{"formula": "ordered In0.25Al0.75P", "sg": "P-43m", "case": "Ar_i, atomically ordered alloy", "xc": "DD-RSH-CAM", "remark": "the carriers may be the host's own; a lower state may be missing; this method missed its lab check", "highest stable charge [e]": 2, "lowest stable charge [e]": 0.00}